Calculated properties

SiH₃Cl* → SiH₃* + Cl* on Si-terminated C54-TiSi₂(111) with 15.4 F/nm² preadsorbed, 1.36 nm² surface supercell by rev-vdW-DF2 (remark: this method missed its lab check on clean surfaces' barriers; the surface itself rearranges; the layer rearranges into a lower form than its reference; the layer has a lower arrangement that the search missed; the barrier may be too high, as the path starts above the reactants' lowest state; counts from the reactant's rearranged layer; the top may be too high, as its layer is in a higher form than the reactant's; may include a further rebuilding of the surface) => activation barrier relative to the adsorbed reactant 1.89 eV
bond scission of adsorbed CHCF₂ that gives CCF₂* and H* on rhodium (100) by RPBE//rev-vdW-DF2 => activation barrier relative to the adsorbed reactant 0.36 eV
(CH₃)₂NNH₂* → N(CH₃)₂* + NH₂* on Mo(110) precovered with 5.3 Br atoms/nm², 1.12 nm² surface supercell by optB88-vdW//rev-vdW-DF2 (remark: the same calculation in rev-vdW-DF2 missed its lab check on clean surfaces' barriers; the layer rearranges into a higher form than its reference, and a lower one may exist) => activation barrier relative to the adsorbed reactant 0.44 eV, change in transition-state energy from the clean surface, with both energies relative to the gas 0.74 eV
RuO₄* dissociation into RuO₃* and O* on Al-terminated RuAl(100) with 16.7 preadsorbed H atoms per nm², 1.07 nm² surface supercell by r2SCAN+rVV10//rev-vdW-DF2 (remark: the same calculation in rev-vdW-DF2 missed its lab check on clean surfaces' barriers; the surface itself rearranges; the layer rearranges into a higher form than its reference, and a lower one may exist; the saddle has no imaginary mode on a rigid slab) => activation barrier relative to the adsorbed reactant 1.02 eV